Simulation summary

Q: What does r²SCAN give for Li2O (dilithium oxide) in Pnma, orthorhombic?
A: The formation enthalpy is -1.9 eV atom⁻¹.
Experimentally, Li2O (cubic, Fm-3m) has a formation enthalpy of -597.9 kJ/mol, or -2.066 eV/atom (298.15 K).

Q: What does r²SCAN give for Ba3CoO5 in I4/mcm, tetragonal?
A: The mass per unit volume is 5.93 g cm⁻³, the energy relative to competing phases is -12 meV atom⁻¹ and the cohesive energy is 5.19 eV atom⁻¹.

Task: estimate the r²SCAN result for LiHg3 in P63/mmc.
Answer: mass per unit volume 11.77 g cm⁻³, cohesive energy 0.94 eV atom⁻¹ and total density of states (TDOS) at EF 0.27 per eV per atom

Q: What does r²SCAN+rVV10 give for Lu3AlO6 in Cmc21?
A: The total magnetic moment per atom is 0.0 μB per atom.

Q: What does HSE give for ZnInGaO4 in R3m?
A: The total magnetic moment per atom is 0.0 μB per atom.

Task: estimate the HSE result for Ca4Ta6O19 in I23, cubic.
Answer: theoretical band gap 4.3 eV

Task: estimate the r²SCAN+rVV10 result for Y4AuTe3 in R-3m, rhombohedral.
Answer: total magnetic moment per atom 0.0 μB per atom

Q: What does r²SCAN give for the Li3BiS3(0001) surface in R-3, rhombohedral?
A: The surface energy per unit area is 0.2 J/m2.

Q: What does an optimally tuned hybrid with spin-orbit coupling give for zinc-blende CdTe in F-43m?
A: The theoretical band gap is 1.6 eV.
As measured, it has a band gap of 1.5 eV (bulk).

Task: estimate the HSE result for aragonite-type europous carbonate (remark: without scattering by spins).
Answer: lattice thermal conductivity κa at room temperature (Boltzmann transport, HSE06 hybrid functional) 1.93 W/(m·K), κL along b at room temperature (BTE, HSE06) 2.02 W/(m·K), κL,c (300 K, BTE, HSE06) 2.00 W/(m·K), HSE06-BTE average κ_lat at room temperature with no isotope scattering 2.00 W/(m·K) and κph at room temperature along the most thermally conductive direction, from the BTE at the HSE06 level 2.02 W/(m·K)

Q: What does AMSET without the carriers' screening of phonons (r²SCAN's bands fitted to HSE06's, with spin-orbit coupling) give for trigonal yttrium oxide sulfide?
A: The μn at 600 K from AMSET is 10 cm2/V·s, the n-type PF_max at 600 K calculated with AMSET is 4.8 μW/(cm K²), the Seebeck coefficient calculated with AMSET at 600 K and an electron concentration of 10¹⁹ cm⁻³ is -361 uV/K, the maximum n-type thermoelectric figure of merit at 600 K for an assumed κL is 0.23, the AMSET electron mobility along the second-best axis at 600 K is 11 cm2/V·s and the 1/τ_POP (electrons, pure crystal, 600 K) is 245.1 per ps.

Q: What does r²SCAN give for K2WO4 (potassium wolframate) in C2/m, monoclinic?
A: The total magnetic moment per atom is 0.0 μB per atom.

Task: estimate the r²SCAN result for Dy3CuO in Cmcm.
Answer: lowest principal value of ρe-ph at room temperature from r2SCAN with any correction for spin-orbit interaction 50.56 uOhm cm

Task: estimate the r²SCAN+rVV10 result for Zn4SeS3 in Pmm2, orthorhombic (temperature: 300).
Answer: lattice contribution to the thermal conductivity at room temperature, maximized over direction (Boltzmann equation, r2SCAN functional) 21.66 W/(m·K), isotropic average of the lattice thermal conductivity tensor at room temperature without isotopic disorder (phonon Boltzmann equation, r2SCAN meta-GGA) 22.09 W/(m·K), four-phonon scattering rate of heat-carrying phonons normalized to their total rate at room temperature (Boltzmann equation, r2SCAN functional) 15.0 %, cutoff MFP giving half of the total lattice thermal conductivity at room temperature by the BTE with the r2SCAN meta-GGA 251.9 nm, κph,a (300 K, r2SCAN BTE) 21.66 W/(m·K) and component of the lattice thermal conductivity tensor along b at room temperature (DFT-r2SCAN, BTE) 20.25 W/(m·K)

Q: What does r²SCAN+D4 give for AlSiS in R-3m, rhombohedral?
A: The formation enthalpy is -0.7 eV atom⁻¹.

Task: estimate the r²SCAN result for LuCuO2 in R-3m, rhombohedral.
Answer: modulus of rigidity 40 GPa and E 110 GPa

Task: estimate the Boltzmann equation in r²SCAN result for Ga2Al4O9 in P-3c1, trigonal.
Answer: proportion of κL due to wave-like phonon tunnelling at room temperature (Boltzmann equation, r2SCAN) 5.17 %, max-to-min anisotropy ratio of the phonon thermal conductivity at room temperature from r²SCAN BTE calculations 1.21, lattice thermal conductivity along the least conductive direction at room temperature (BTE, r2SCAN) 14.56 W/(m·K), mean relative phonon linewidth at room temperature (BTE, r2SCAN) 1.11 %, isotropic average of the lattice thermal conductivity tensor at room temperature (Boltzmann transport, r2SCAN meta-GGA) 15.59 W/(m·K) and average lattice thermal conductivity at room temperature for a grain size of 20 nm (r2SCAN) 4.74 W/(m·K)

Task: estimate the Boltzmann equation in r²SCAN, with Y's mass set to 45 result for Y3InS6 in R3 (temperature: 300, mass of: Y, mass: 45.0).
Answer: r2SCAN Boltzmann-transport lattice thermal conductivity κ_lat at room temperature, averaged over x, y and z, with the mass of one element artificially changed 2.64 W/(m·K), largest eigenvalue of κ_lat (r2SCAN, phonon BTE, T = 300 K, one element's mass altered) 2.84 W/(m·K), lowest directional κL at room temperature (r2SCAN, phonon BTE, mass of one element altered) 2.55 W/(m·K), κ_lat anisotropy ratio (max/min) at room temperature from the r2SCAN phonon BTE with mass substitution on a single element 1.11, isotopically pure average lattice thermal conductivity at room temperature (r2SCAN, BTE, one element's mass changed) 2.65 W/(m·K) and r²SCAN BTE mode-averaged phonon linewidth normalized by frequency at room temperature with mass substitution on one element 2.50 %

Q: What does HSE give for TlPr3O6 in Cmc21, orthorhombic (remark: 4f levels left out)?
A: The theoretical band gap is 3.0 eV.

Q: What does Boltzmann equation in r²SCAN give for wolframite-type ScTaO4 in P2/c (temperature: 300)?
A: The average lattice thermal conductivity at room temperature (r2SCAN) is 9.4 W/(m·K), the lattice thermal conductivity along the least conductive direction at room temperature (BTE, r2SCAN) is 6.74 W/(m·K), the max-to-min anisotropy ratio of the phonon thermal conductivity at room temperature from r²SCAN BTE calculations is 1.76, the mean relative phonon linewidth at room temperature (BTE, r2SCAN) is 1.58 % and the proportion of κL due to wave-like phonon tunnelling at room temperature (Boltzmann equation, r2SCAN) is 4.09 %.

Q: What does r²SCAN give for Sr2Sn in Pnma, orthorhombic?
A: The mass per unit volume is 4.25 g cm⁻³, the energy relative to competing phases is -65 meV atom⁻¹ and the cohesive energy is 3.04 eV atom⁻¹.
In the lab, Sr2Sn (Pnma) shows a density of 4.29 g/cm³ (NiSiTi type, X-ray diffraction).

Q: What does r²SCAN give for RuTeSe in P213?
A: The volume is 20 Å^3/atom.

Q: What does evGW0 from r²SCAN give for hexagonal tungsten silicide in P6222, hexagonal?
A: The lowest direct quasiparticle bandgap at the evGW₀ level is 0.88 eV.

Task: estimate the r²SCAN+rVV10 result for SrMg2P2 in P-3m1, trigonal.
Answer: total magnetic moment per atom 0.0 μB per atom